DFT results

compound & system & theory & remark & result \\
\hline
InGaZnO$_{4}$ in the amorphous state & O atom (bonded to 2 In and 1 Zn; 3.42 Å from the defect) at interstitial H (charge -1; as H on metal; nearest metals Zn at 1.8 Å, In at 2.0 Å, Ga at 2.8 Å, Ga at 3.1 Å and In at 3.2 Å) & r²SCAN & such values missed their lab check; a learned potential made the glass; usually not the lowest form at this charge & ¹⁷O QCC (C_Q) 3.01 MHz; EFG asymmetry parameter η 0.74 \\
H on O's site in a stack of monoclinic HfO$_{2}$(001) between TaC(001) electrodes & 1.9 Å from the electrode's outer plane at interface 1, at a site bonded to 2 Hf + 1 Ta, 7.5×10¹³ per cm² & LAK & one site in one model; includes another atom's leaving its site; includes a wider rearrangement of the stack; only its sign was checked against measurements & ΔΦ$_{e}$, positive for increasing effective work function -0.01 eV \\
elementary step cyclo[C(CH$_{3}$)(NCH$_{3}$)N(CH$_{3}$)SiH]* → cyclo[C(CH$_{3}$)(NCH$_{3}$)N(CH$_{3}$)Si]* + H* on the Ir(111) surface & - & harmonic transition-state theory on RPBE//rev-vdW-DF2 & - & log10 of the reverse rate constant in s⁻¹ at 300 °C, per site at unit coverages 3.3 \\
gaseous Ru(CO)3(PF3) & name: tricarbonyl(trifluorophosphine)ruthenium & ωB97M-V//ωB97X-D3(BJ) & not checked against measurements & IE_v 8.29 eV; adiabatic ionization potential 7.25 eV; vertical electron affinity 1.51 eV; adiabatic electron affinity 1.99 eV; first VDE of the corresponding monoanion 2.61 eV \\